Calculated properties

Crystal & Symmetry & Theory & Result \\
\hline
NbPd$_6$In & P4/mmm, #123 & r²SCAN & hyperbolic bandwidth 0.00 eV \\
VCr$_2$Si$_6$ & C222, #21 & r²SCAN + SOC & orbital moment μ$_L$ of Cr for b-axis magnetisation 0.008 μB \\